DFT results

Q: What does DD-PBE0 on HSE06 geometries give for Fe on Si's site in β-Si3N4 (space group P63/m) (charge -2, spin 2, about Cs symmetry, nucleus: N with 2 Si at 1.66 Å and 1 Fe at 1.97 Å, 1.97 Å from the atom with the most spin) (remark: the sign means little, as η is near 1)?
A: The e²Qq/h (¹⁴N) is -1.50 MHz.